Computed values

* Pb2CGe (P3m1): PBE (remark: doubtful: the result may have an error that comes from the set-up or the analysis) avg. 1NN shell distance (Pb site) 2.527 Å